Simulation summary

Task: estimate the HSE06 result for HfZrIr<sub>4</sub>Zn<sub>2</sub> [#123] (remark: doubtful).
Answer: density of states within about 0.4 eV of the Fermi energy 0.086 states/eV per atom

Task: estimate the TM result for Co<sub>3</sub>Pt<sub>3</sub>Cu [#160].
Answer: density of states within about 0.4 eV of the Fermi energy 0.992 states/eV per atom, electron spin polarization in an energy window around E<sub>F</sub> -59.39 % and maximum local spin moment 1.978 μB

Q: What does HISS give for In<sub>6</sub>GaN<sub>2</sub>As<sub>5</sub> [#160]?
A: The density of states within about 0.4 eV of the Fermi energy is 0.054 states/eV per atom.

Task: estimate the PBEsol result for substitutional Bi on the Ti site in C54-TiSi<sub>2</sub> (sublattice concentration 1/12).
Answer: density of states within about 0.4 eV of the Fermi energy 0.399 states/eV per atom